{"formula": "Hf4ScZn5", "sg": "P4/mmm, no. 123", "case": "Ti at the Sc position, substituted fraction x = 1/4", "xc": "DFT (PBEsol)", "average DOS within approximately ±0.4 eV of the Fermi level [states/eV per atom]": 0.585, "spin polarisation near the Fermi level [%]": -0.13, "total spin magnetic moment of the cell [Bohr magnetons]": 0.125, "maximum site-projected spin moment [Bohr magnetons]": 0.085}
{"formula": "CoPt2Pd", "sg": "P4/mmm", "case": "(110) surface, 3.8 Å film", "xc": "HSE06 hybrid DFT", "calculated Eg [eV]": 0.00}
{"formula": "T′-lanthanum cuprate", "sg": "I4/mmm, no. 139", "case": "P at the O position (4-fold site), substituted fraction x = 1/20", "xc": "DFT (PBEsol)", "energy of substitution [eV]": 6.28}
{"formula": "AtFRa", "sg": "P4/nmm, no. 129", "case": "(1 0 1) surface, 8.3 Å thin film", "xc": "mBEEF", "EA [eV]": 1.47}
{"formula": "CrGe", "sg": "P6/mmm", "case": "(10-10) surface, 18.6 Å film", "xc": "DFT-LDA", "average DOS within approximately ±0.2 eV of the Fermi level [states/eV per atom]": 0.857}
{"formula": "BiLuO2", "sg": "R-3m, no. 166", "case": "(11-20) surface, 5.1 Å thin film", "xc": "vdW-DF-cx", "electron work function [eV]": 3.01}
{"formula": "AlTaTi", "sg": "P63/mmc, no. 194", "case": "(10-10) surface, 11.8 Å thin film", "xc": "DFT (PBEsol)", "average DOS within approximately ±0.2 eV of the Fermi level [states/eV per atom]": 0.755}
{"formula": "IrSn2", "sg": "Fm-3m, no. 225", "case": "Pt at the Sn position, substituted fraction x = 1/16", "xc": "r2SCAN+SOC", "average DOS within approximately ±0.4 eV of the Fermi level [states/eV per atom]": 0.436}
{"formula": "wolframite-type scandium tantalate", "case": "vanadium at the Sc position, substituted fraction x = 1/4", "xc": "r2SCAN+D3(BJ)", "calculated highest occupied to lowest unoccupied eigenvalue gap [eV]": 0.967}
{"formula": "NaAlI4", "sg": "I-4", "case": "(100) surface, 17.8 Å film", "xc": "HSE06 hybrid DFT", "average nearest-neighbour interatomic distance [Å]": 2.641, "slab thickness between the outermost nuclei [Å]": 17.34, "minimum interatomic distance [Å]": 2.521}
{"formula": "Cu2OSc6", "sg": "P21/c, no. 14", "case": "Li at the Cu position, substituted fraction x = 1/8", "xc": "HSE06 hybrid DFT", "calculated maximum gap around the Fermi energy [eV]": 0.220, "calculated highest occupied to lowest unoccupied eigenvalue gap [eV]": 0.220}
{"formula": "K2MoO2S2", "sg": "C2/c", "case": "(001) surface, 12.3 Å film", "xc": "r2SCAN meta-GGA", "IP [eV]": 6.08}
{"formula": "InSr3Zn", "sg": "Cmcm, no. 63", "xc": "r2SCAN meta-GGA", "remark": "doubtful: it includes the strain energy of another functional's geometry", "formation enthalpy [eV per atom]": -0.30}
{"formula": "BiS2Sb3Se2Te2", "sg": "Cm, no. 8", "xc": "r2SCAN+rVV10", "remark": "doubtful: it includes the strain energy of another functional's geometry", "formation enthalpy [eV per atom]": -0.29}
{"formula": "CaAgBi", "sg": "P63mc", "xc": "r2SCAN+D4", "remark": "doubtful: the gap is so narrow that the bands may be crossed or inverted", "calculated Eg^dir [eV]": 0.113}
{"formula": "AsNi2Sn", "sg": "Pmmn, no. 59", "case": "In at the Sn position, substituted fraction x = 1/8", "xc": "optB88-vdW", "remark": "doubtful: it includes the strain energy of another functional's geometry", "energy of substitution [eV]": -0.15}